First-principles data

r²SCAN run on orthorhombic TbAl in Pbcm, #57 finished: theoretical density = 6.59 g cm⁻³, E_hull (compound itself excluded from the hull) = -17 meV atom⁻¹, DOS at EF = 0.52 per eV per atom; vs expt.: density = 6.621 g/cm³ (X-ray density)
r2SCAN+rVV10 run on rhombohedral CsGeBr3 finished: theoretical density = 4.24 g cm⁻³, E_coh per atom = 3.10 eV per atom
r2SCAN+rVV10 run on orthorhombic TlNO2 in Amm2, #38 finished: theoretical density = 6.44 g cm⁻³, E_hull (compound itself excluded from the hull) = 165 meV atom⁻¹, E_coh per atom = 3.67 eV per atom; vs expt.: TlNO2 (CsCl type, Pm-3m): density = 5.7 g/cm³ (single crystal, displacement in xylene)
r²SCAN run on spodumene (LiAlSi2O6) finished: theoretical density = 3.17 g cm⁻³, E_hull (compound itself excluded from the hull) = 7 meV atom⁻¹, E_coh per atom = 6.18 eV per atom; vs expt.: density = 3.2 g/cm³ (spodumene, specific gravity of mineral)
r²SCAN run on tetragonal LuAcIr in I4/mmm, #139 finished: theoretical density = 12.32 g cm⁻³, E_hull (compound itself excluded from the hull) = 111 meV atom⁻¹, E_coh per atom = 5.64 eV per atom, DOS at EF = 1.04 per eV per atom
optB86b-vdW run on hexagonal TlAs4O6Br in P6/mmm, #191 finished: theoretical density = 5.13 g cm⁻³, E_hull (compound itself excluded from the hull) = -3 meV atom⁻¹
r²SCAN run on orthorhombic CaCuAl2 in Cmcm, #63 finished: theoretical density = 3.41 g cm⁻³, E_hull (compound itself excluded from the hull) = -19 meV atom⁻¹, DOS at EF = 0.35 per eV per atom
r2SCAN+rVV10 run on α-Al2O3 in R-3c, #167 finished: theoretical density = 4.01 g cm⁻³, E_hull (compound itself excluded from the hull) = -321 meV atom⁻¹, E_coh per atom = 6.58 eV per atom; vs expt.: density = 3970 kg/m³, or 3.97 g/cm³ (hexagonal), cohesive energy = 3052 kJ/mol, or 6.326 eV per atom (α, 0 K, from formation enthalpies)